First-principles data

| compound | system | theory | remark | result |
|---|---|---|---|---|
| an O vacancy with added 2 F near the interface of SiO2 on the polar faces of 4H-SiC | 0.7 Å into the amorphous SiO2 from interface 2, the C face, (000-1), of 4H-SiC against SiO2 | HISS | one site in one model; not checked against measurements | passivation energy E_pass vs. F2 molecules at EF = Ev + Eg/2 of 4H-SiC (exothermic if negative) -7.42 eV; passivation reaction energy (negative if exothermic) from 2 HF, releasing H2 (Fermi level at mid-gap of 4H-SiC) -1.34 eV |
| a Si dangling bond (backed by three N) with added F near the interface of Si3N4 on GaN(1-100) | 4.5 Å into the amorphous Si3N4 from interface 1 | hybrid DFT (HSE06) | one site in one model; the site was built around H, so may be tight; a lower structure may be missing; not checked against measurements | energy change upon passivation, with atoms supplied by or released as F2 molecules and the Fermi energy at the center of the GaN bandgap (negative when exothermic) -3.67 eV; energy of passivation by HF with release of 1/2 H2 (exothermic if negative), Fermi level at mid-gap of GaN -0.77 eV |
| an O vacancy with added F near the interface of HfO2/SiO2 on Si(001) | 0.1 Å into the amorphous SiO2 from interface 1, the upper (001) face of Si against SiO2 | hybrid DFT (HSE06) | one site in one model; not checked against measurements | passivation energy E_pass vs. molecular F2 (EF = Ev + Eg/2 of Si, exothermic if negative) -3.30 eV; HF passivation energy E_pass with 1/2 H2 evolved (EF = Ev + Eg/2 of Si, exothermic if negative) -0.39 eV |
| F-decorated V_O near the interface between amorphous SiO2 and the (-201) face of β-Ga2O3 | 1.0 Å into the β-Ga2O3 from interface 1 | HISS | one site in one model; not checked against measurements | passivation reaction energy (negative if exothermic) exchanging atoms with F2 molecules (Fermi level at mid-gap of β-Ga2O3) -4.30 eV; passivation reaction energy (negative if exothermic) from HF, releasing 1/2 H2 (Fermi level at mid-gap of β-Ga2O3) -1.26 eV |
| Sn_In-F complex near the a-HfO2/a-In2O3 interface | 0.3 Å into the amorphous In2O3 from interface 1 | DFT (r2SCAN) | one site in one model; its depth differs with its charge; not checked against measurements | energy change on passivation, atoms exchanged with F2 molecules, Fermi level at midgap of amorphous In2O3 (negative if exothermic) -1.99 eV; energy change on passivation from HF, evolving 1/2 H2, with the Fermi level at midgap of amorphous In2O3 (exothermic < 0) 0.83 eV |